Task: estimate the DD-PBE0 on HSE06 geometries result for the C_Si–Cr_i complex in diamond cubic Si [Fd-3m] (charge 0, spin 2, about Cs symmetry, nucleus: Si with 1 C at 1.94 Å, 3 Si at 2.33 to 2.48 Å and 1 Cr at 2.56 Å, 2.56 Å from the atom with the most spin, mean of 2 alike).
Answer: Voronoi spin population of the atom 0.043 electrons